{"compound": "trigonal Te", "space_group": "P3121", "system": "-2.25% uniaxial strain along [11-20], other dimensions held", "method": "PBEsol", "strain energy [meV atom⁻¹]": 3.006, "uniaxial stress (+ tensile, − compressive) [GPa]": -1.377}
{"compound": "NbRu2IrO8", "space_group": "Cmm2, #35", "system": "+2% strain applied along the [001] axis", "method": "SevenNet-l3i5 (machine-learned potential)", "strain energy [meV atom⁻¹]": 2.537, "uniaxial stress (+ tensile, − compressive) [GPa]": 3.936}
{"compound": "zinc tin trioxide", "space_group": "R32, #155", "system": "(0001) plane strained biaxially by -2.4%", "method": "rigid-ion Morse (force field)", "strain energy [meV atom⁻¹]": 13.29, "average in-plane normal stress (+ tensile, − compressive) [GPa]": -8.240}
{"compound": "ZrPtSe3Te", "system": "sheet, +2% biaxial strain in its plane", "method": "LDA", "strain energy [meV atom⁻¹]": 6.589, "average in-plane stress σ2D (+ tensile, − compressive) [N/m]": 1.412}
{"compound": "HfSnSeS3", "system": "nanosheet, uniaxial strain of +1.6% in the sheet plane, transverse to the shortest primitive vector, no Poisson relaxation", "method": "PET-OMat-S (machine-learned potential)", "strain energy [meV atom⁻¹]": 1.810, "uniaxial stress (tension positive) [N/m]": 0.888}
{"compound": "Sn3ZnO4", "space_group": "Pmm2", "system": "+2% biaxial strain in the (001) plane", "method": "PBE+D3", "strain energy [meV atom⁻¹]": 6.341, "average in-plane normal stress (+ tensile, − compressive) [GPa]": 2.732}
{"compound": "ZrTiS2Se2", "space_group": "P3m1, #156", "system": "(0001) plane strained biaxially by -4.5%", "method": "MACE-MPA-0+D3(BJ) (machine-learned potential)", "strain energy [meV atom⁻¹]": 45.76, "average in-plane normal stress (+ tensile, − compressive) [GPa]": -8.019}
{"compound": "WMoS2Se2", "space_group": "P3m1, #156", "system": "(0001) plane strained biaxially by -1.2%", "method": "SevenNet-l3i5+D3(BJ) (machine-learned potential)", "strain energy [meV atom⁻¹]": 3.921, "average in-plane normal stress (+ tensile, − compressive) [GPa]": -2.846}
{"compound": "lead zirconate titanate 50/50", "space_group": "Pmm2, #25", "system": "(010) plane strained biaxially by +1%", "method": "RPBE", "remark": "doubtful: it includes the strain energy of another functional's geometry", "strain energy [meV atom⁻¹]": -2.968}
{"compound": "KLaC2O6", "space_group": "Cm", "system": "+3% biaxial strain in the (001) plane", "method": "PBEsol", "strain energy [meV atom⁻¹]": 5.385, "average in-plane normal stress (+ tensile, − compressive) [GPa]": 2.308}
{"compound": "NbRuO4", "space_group": "Cmmm", "system": "+1% biaxial strain in the (010) plane, other dimensions held", "method": "r2SCAN", "strain energy [meV atom⁻¹]": 4.535, "average in-plane normal stress (+ tensile, − compressive) [GPa]": 6.827}
{"compound": "chalcopyrite cadmium germanium diphosphide", "system": "ε = +1.5% along [100], all other strain components zero", "method": "PBEsol", "strain energy [meV atom⁻¹]": 1.591, "uniaxial stress (+ tensile, − compressive) [GPa]": 1.630}
{"compound": "LaRu3Si2", "space_group": "P6/mmm", "system": "+3% biaxial strain in the (0001) plane", "method": "PET-MAD-S 1.6 (machine-learned potential)", "strain energy [meV atom⁻¹]": 1.094, "average in-plane normal stress (+ tensile, − compressive) [GPa]": -1.581}
{"compound": "In6Se5S", "system": "sheet, -1.2% biaxial strain in its plane", "method": "LDA", "strain energy [meV atom⁻¹]": 2.320, "average in-plane stress σ2D (+ tensile, − compressive) [N/m]": -0.946}
{"compound": "BaIn2Al2", "space_group": "Imm2", "system": "+3.6% biaxial strain in the (001) plane, other dimensions held", "method": "PET-OMat-S (machine-learned potential)", "strain energy [meV atom⁻¹]": 17.54, "average in-plane normal stress (+ tensile, − compressive) [GPa]": 2.589}
{"compound": "hcp elemental magnesium", "system": "(10-10) plane strained biaxially by +3%", "method": "r2SCAN", "remark": "doubtful", "strain energy [meV atom⁻¹]": 8.969}
{"compound": "Co2NiSi6", "space_group": "I4/mmm, #139", "system": "+1% strain applied along the [100] axis", "method": "MACE-MPA-0 (machine-learned potential)", "strain energy [meV atom⁻¹]": 0.774, "uniaxial stress (+ tensile, − compressive) [GPa]": 1.898}
{"compound": "39R-carborundum", "system": "+2.25% strain applied along the [0001] axis", "method": "Tersoff (force field)", "strain energy [meV atom⁻¹]": 8.440, "uniaxial stress (+ tensile, − compressive) [GPa]": 11.49}
{"compound": "WSSe", "space_group": "P-6m2, #187", "system": "(0001) plane strained biaxially by +1.6%", "method": "PET-MAD-S 1.6+D3(BJ) (machine-learned potential)", "strain energy [meV atom⁻¹]": 8.455, "average in-plane normal stress (+ tensile, − compressive) [GPa]": 4.289}
{"compound": "Mg4Zn3O7", "space_group": "R3m, #160", "system": "+1% equibiaxial strain in (0001), other strain components zero", "method": "PBEsol", "strain energy [meV atom⁻¹]": 2.180, "average in-plane normal stress (+ tensile, − compressive) [GPa]": 3.997}
{"compound": "Sr2FeTaO6", "space_group": "P4/mmm, #123", "system": "-1.6% strain applied along the [100] axis", "method": "PBEsol", "remark": "doubtful", "strain energy [meV atom⁻¹]": 3.372, "uniaxial stress (+ tensile, − compressive) [GPa]": -5.541}
{"compound": "Cd2MgSeTe2", "space_group": "P3m1, #156", "system": "(0001) plane strained biaxially by +2%", "method": "PBE", "strain energy [meV atom⁻¹]": 5.080, "average in-plane normal stress (+ tensile, − compressive) [GPa]": 1.280}
{"compound": "ferroelectric lithium metatantalate", "space_group": "R3c, #161", "system": "+1.5% strain applied along the [11-20] axis", "method": "PET-MAD-S 1.6+D3(BJ) (machine-learned potential)", "strain energy [meV atom⁻¹]": 1.450, "uniaxial stress (+ tensile, − compressive) [GPa]": 3.021}
{"compound": "calcium boride", "space_group": "Pm-3m, #221", "system": "-2.25% strain applied along the [001] axis", "method": "MACE-MPA-0+D3(BJ) (machine-learned potential)", "strain energy [meV atom⁻¹]": 5.532, "uniaxial stress (+ tensile, − compressive) [GPa]": -8.068}
{"compound": "SiSn", "space_group": "Cm", "system": "+1.5% biaxial strain in the (001) plane", "method": "GFN1-xTB (tight binding)", "strain energy [meV atom⁻¹]": 3.399, "average in-plane normal stress (+ tensile, − compressive) [GPa]": 1.359}
{"compound": "Cu3In2AlO6", "space_group": "C2/m, #12", "system": "+4.5% equibiaxial strain in (010), other strain components zero", "method": "MACE-MPA-0 (machine-learned potential)", "strain energy [meV atom⁻¹]": 51.22, "average in-plane normal stress (+ tensile, − compressive) [GPa]": 12.65}
{"compound": "Pb2F2ClBr", "space_group": "P4mm, #99", "system": "+1.5% strain applied along the [100] axis", "method": "PET-MAD-S 1.6 (machine-learned potential)", "strain energy [meV atom⁻¹]": 0.813, "uniaxial stress (+ tensile, − compressive) [GPa]": 0.781}
{"compound": "Si2GeSn", "space_group": "Cm, #8", "system": "(001) plane strained biaxially by -0.5%", "method": "SevenNet-0 (machine-learned potential)", "strain energy [meV atom⁻¹]": 0.362, "average in-plane normal stress (+ tensile, − compressive) [GPa]": -0.481}
{"compound": "GaAl", "space_group": "R-3m, #166", "system": "(10-10) plane strained biaxially by -1.5%", "method": "MACE-MPA-0 (machine-learned potential)", "strain energy [meV atom⁻¹]": 1.984, "average in-plane normal stress (+ tensile, − compressive) [GPa]": -1.219}
{"compound": "rutile zinc(II) fluoride", "space_group": "P4_2/mnm, #136", "system": "+1.5% shear deformation between [001] and [100]", "method": "PET-MAD-S 1.6+D3(BJ) (machine-learned potential)", "strain energy [meV atom⁻¹]": 0.300, "shear stress [GPa]": 0.555}
{"compound": "moly disulfide", "system": "nanosheet, uniaxial Δa/a0 = +1.5%, with a the shortest lattice vector", "method": "HSE06", "remark": "doubtful: it includes the strain energy of another functional's geometry", "strain energy [meV atom⁻¹]": 1.504}
{"compound": "Cu2AlGaO4", "space_group": "P-3m1, #164", "system": "(0001) plane strained biaxially by -1%", "method": "TPSS", "strain energy [meV atom⁻¹]": 2.604, "average in-plane normal stress (+ tensile, − compressive) [GPa]": -3.241}